DFT results

LiRuSn4 (I4/mcm), r2SCAN-relaxed structure by r2SCAN + spin-orbit coupling => G/A (ballistic) across (001) 0.454 ×10¹⁵ S/m², G/A (ballistic) across (100) 0.269 ×10¹⁵ S/m², G/A (ballistic) across (110) 0.263 ×10¹⁵ S/m², G/A (ballistic) across (101) 0.350 ×10¹⁵ S/m², G/A (ballistic) across (111) 0.320 ×10¹⁵ S/m²
SrCu2Si2 (I4/mmm) by GGA-PBEsol (remark: not checked against measurements) => G/A (ballistic) across (001) 0.680 ×10¹⁵ S/m², G/A (ballistic) across (100) 0.571 ×10¹⁵ S/m², G/A (ballistic) across (110) 0.559 ×10¹⁵ S/m², G/A (ballistic) across (101) 0.595 ×10¹⁵ S/m², G/A (ballistic) across (111) 0.572 ×10¹⁵ S/m², orientation-averaged ballistic conductance per unit area 0.611 ×10¹⁵ S/m²
LaRhSn (P-62m), r2SCAN-relaxed structure by HSE06 => G/A (ballistic) across (0001) 0.411 ×10¹⁵ S/m², G/A (ballistic) across (10-10) 0.356 ×10¹⁵ S/m², G/A (ballistic) across (11-20) 0.358 ×10¹⁵ S/m², G/A (ballistic) across (10-11) 0.388 ×10¹⁵ S/m²
D011 Al3Ni by LAK (remark: not checked against measurements) => G/A (ballistic) across (001) 0.474 ×10¹⁵ S/m², G/A (ballistic) across (100) 0.426 ×10¹⁵ S/m², G/A (ballistic) across (010) 0.537 ×10¹⁵ S/m², G/A (ballistic) across (110) 0.492 ×10¹⁵ S/m², G/A (ballistic) across (101) 0.457 ×10¹⁵ S/m², G/A (ballistic) across (011) 0.488 ×10¹⁵ S/m²
La3Sn4 (Cmcm), r2SCAN structure, axes a < b < c by HSE06 => G/A (ballistic) across (111) 0.211 ×10¹⁵ S/m²
trigonal SrGe2, r2SCAN-relaxed structure by r2SCAN + spin-orbit coupling => G/A (ballistic) across (0001) 0.0435 ×10¹⁵ S/m², G/A (ballistic) across (10-10) 0.0796 ×10¹⁵ S/m², G/A (ballistic) across (11-20) 0.0801 ×10¹⁵ S/m², G/A (ballistic) across (10-11) 0.0691 ×10¹⁵ S/m²
ScPtIn (P-62m), r2SCAN structure by GGA-PBEsol => G/A (ballistic) across (0001) 0.625 ×10¹⁵ S/m², G/A (ballistic) across (10-10) 0.369 ×10¹⁵ S/m², G/A (ballistic) across (11-20) 0.367 ×10¹⁵ S/m², G/A (ballistic) across (10-11) 0.619 ×10¹⁵ S/m²
hexagonal VB2, r2SCAN-relaxed structure by LAK => G/A (ballistic) across (0001) 1.18 ×10¹⁵ S/m², G/A (ballistic) across (10-10) 0.991 ×10¹⁵ S/m², G/A (ballistic) across (11-20) 0.994 ×10¹⁵ S/m², G/A (ballistic) across (10-11) 1.05 ×10¹⁵ S/m²
Y3AlC (Pm-3m), r2SCAN-relaxed structure by r²SCAN (remark: its Fermi surface is small, so slight doping could change this greatly) => G/A (ballistic) across (001) 0.0361 ×10¹⁵ S/m², G/A (ballistic) across (110) 0.0332 ×10¹⁵ S/m², G/A (ballistic) across (111) 0.0335 ×10¹⁵ S/m²
half-Heusler MgCuBi (F-43m), r2SCAN structure by GGA-PBEsol => G/A (ballistic) across (001) 0.270 ×10¹⁵ S/m², G/A (ballistic) across (110) 0.274 ×10¹⁵ S/m², G/A (ballistic) across (111) 0.282 ×10¹⁵ S/m²
Sc3TlB (Pm-3m), r2SCAN-relaxed structure by GGA-PBEsol => G/A (ballistic) across (001) 0.419 ×10¹⁵ S/m², G/A (ballistic) across (110) 0.397 ×10¹⁵ S/m², G/A (ballistic) across (111) 0.392 ×10¹⁵ S/m²
YZn12 (I4/mmm), r2SCAN-relaxed structure by LAK => G/A (ballistic) across (001) 0.590 ×10¹⁵ S/m², G/A (ballistic) across (100) 0.375 ×10¹⁵ S/m², G/A (ballistic) across (110) 0.397 ×10¹⁵ S/m², G/A (ballistic) across (101) 0.549 ×10¹⁵ S/m², G/A (ballistic) across (111) 0.520 ×10¹⁵ S/m²
NaTl-type LiZn (Fd-3m) by r²SCAN (remark: not checked against measurements) => G/A (ballistic) across (001) 0.894 ×10¹⁵ S/m², G/A (ballistic) across (110) 0.868 ×10¹⁵ S/m², G/A (ballistic) across (111) 0.895 ×10¹⁵ S/m², orientation-averaged ballistic conductance per unit area 0.885 ×10¹⁵ S/m²
Cu2ScAl (Fm-3m) by r²SCAN (remark: not checked against measurements) => G/A (ballistic) across (001) 0.572 ×10¹⁵ S/m², G/A (ballistic) across (110) 0.596 ×10¹⁵ S/m², G/A (ballistic) across (111) 0.637 ×10¹⁵ S/m², orientation-averaged ballistic conductance per unit area 0.606 ×10¹⁵ S/m²
Li3Ga2 (R-3m), r2SCAN structure by HSE06 => G/A (ballistic) across (0001) 0.427 ×10¹⁵ S/m², G/A (ballistic) across (10-10) 0.497 ×10¹⁵ S/m², G/A (ballistic) across (11-20) 0.494 ×10¹⁵ S/m², G/A (ballistic) across (10-11) 0.482 ×10¹⁵ S/m²
LaNi5P3 (Cmcm), r2SCAN structure, axes a < c < b by LAK => G/A (ballistic) across (111) 0.458 ×10¹⁵ S/m²
epsilon-Cu3Sn (Pmmn), r2SCAN-relaxed structure, a < c < b by r²SCAN => G/A (ballistic) across (111) 0.778 ×10¹⁵ S/m²
LuPtSi (Pnma), r2SCAN cell and atomic positions, with c > a > b by LAK => G/A (ballistic) across (001) 0.324 ×10¹⁵ S/m², G/A (ballistic) across (100) 0.367 ×10¹⁵ S/m², G/A (ballistic) across (010) 0.597 ×10¹⁵ S/m², G/A (ballistic) across (110) 0.535 ×10¹⁵ S/m², G/A (ballistic) across (101) 0.347 ×10¹⁵ S/m², G/A (ballistic) across (011) 0.549 ×10¹⁵ S/m²
IrCuB (Fdd2), geometry optimized at the r²SCAN level, axis convention c < a < b by r2SCAN + spin-orbit coupling => G/A (ballistic) across (001) 0.216 ×10¹⁵ S/m², G/A (ballistic) across (100) 0.170 ×10¹⁵ S/m², G/A (ballistic) across (010) 0.205 ×10¹⁵ S/m², G/A (ballistic) across (110) 0.198 ×10¹⁵ S/m², G/A (ballistic) across (101) 0.207 ×10¹⁵ S/m², G/A (ballistic) across (011) 0.221 ×10¹⁵ S/m²
beta-LiPb, r2SCAN-relaxed structure by r²SCAN (remark: the lattice has imaginary phonons at 295 K in one or more functionals) => G/A (ballistic) across (001) 0.786 ×10¹⁵ S/m², G/A (ballistic) across (110) 0.905 ×10¹⁵ S/m², G/A (ballistic) across (111) 0.992 ×10¹⁵ S/m²
SnNb3S6 (P6322), r2SCAN structure by r²SCAN => G/A (ballistic) across (0001) 0.0555 ×10¹⁵ S/m², G/A (ballistic) across (10-10) 0.252 ×10¹⁵ S/m², G/A (ballistic) across (11-20) 0.252 ×10¹⁵ S/m², G/A (ballistic) across (10-11) 0.239 ×10¹⁵ S/m²
CaCoSi (P4/nmm), r2SCAN-relaxed structure by LAK (remark: without dispersion, so weakly bound layers or chains may lie too far apart) => G/A (ballistic) across (001) 0.481 ×10¹⁵ S/m², G/A (ballistic) across (100) 0.392 ×10¹⁵ S/m², G/A (ballistic) across (110) 0.433 ×10¹⁵ S/m², G/A (ballistic) across (101) 0.438 ×10¹⁵ S/m², G/A (ballistic) across (111) 0.444 ×10¹⁵ S/m²
CaAg (Cmcm), r2SCAN-relaxed structure, a < c < b by GGA-PBEsol => G/A (ballistic) across (111) 0.570 ×10¹⁵ S/m²
B2 AuCd (Pm-3m), r2SCAN structure by r²SCAN (remark: the lattice has imaginary phonons at 295 K in one or more functionals) => G/A (ballistic) across (001) 0.814 ×10¹⁵ S/m², G/A (ballistic) across (110) 0.795 ×10¹⁵ S/m², G/A (ballistic) across (111) 0.827 ×10¹⁵ S/m²
La4C2Br5 (Immm), r2SCAN-optimized geometry with lattice parameters a < b < c by r2SCAN + spin-orbit coupling (remark: without dispersion, so weakly bound layers or chains may lie too far apart) => G/A (ballistic) across (111) 0.172 ×10¹⁵ S/m²
TaOsTe4 (Pmn2_1), r2SCAN-optimized geometry with lattice parameters a < b < c by r²SCAN (remark: without dispersion, so weakly bound layers or chains may lie too far apart) => G/A (ballistic) across (111) 0.178 ×10¹⁵ S/m²
D022 VNi3 by LAK (remark: not checked against measurements) => G/A (ballistic) across (001) 0.629 ×10¹⁵ S/m², G/A (ballistic) across (100) 0.560 ×10¹⁵ S/m², G/A (ballistic) across (110) 0.596 ×10¹⁵ S/m², G/A (ballistic) across (101) 0.581 ×10¹⁵ S/m², G/A (ballistic) across (111) 0.607 ×10¹⁵ S/m², orientation-averaged ballistic conductance per unit area 0.605 ×10¹⁵ S/m²
SrPdIn (Pnma), r2SCAN cell and atomic positions, with c > a > b by r2SCAN + spin-orbit coupling => G/A (ballistic) across (001) 0.265 ×10¹⁵ S/m², G/A (ballistic) across (100) 0.306 ×10¹⁵ S/m², G/A (ballistic) across (010) 0.503 ×10¹⁵ S/m², G/A (ballistic) across (110) 0.486 ×10¹⁵ S/m², G/A (ballistic) across (101) 0.299 ×10¹⁵ S/m², G/A (ballistic) across (011) 0.464 ×10¹⁵ S/m²
Cu3Al (Pmmn), r2SCAN structure, axes a < c < b by LAK => G/A (ballistic) across (111) 0.970 ×10¹⁵ S/m²
Ca2Pd2Ge (Fdd2), geometry optimized at the r²SCAN level, axis convention c < a < b by LAK => G/A (ballistic) across (111) 0.0848 ×10¹⁵ S/m²
shandite-type Ni3Sn2S2 (R-3m), r2SCAN structure by r²SCAN => G/A (ballistic) across (0001) 0.302 ×10¹⁵ S/m², G/A (ballistic) across (10-10) 0.433 ×10¹⁵ S/m², G/A (ballistic) across (11-20) 0.429 ×10¹⁵ S/m², G/A (ballistic) across (10-11) 0.417 ×10¹⁵ S/m²
D0a TaNi3, r2SCAN-relaxed structure, a < c < b by HSE06 => G/A (ballistic) across (001) 0.324 ×10¹⁵ S/m², G/A (ballistic) across (100) 0.611 ×10¹⁵ S/m², G/A (ballistic) across (010) 0.691 ×10¹⁵ S/m², G/A (ballistic) across (110) 0.592 ×10¹⁵ S/m², G/A (ballistic) across (101) 0.516 ×10¹⁵ S/m², G/A (ballistic) across (011) 0.536 ×10¹⁵ S/m²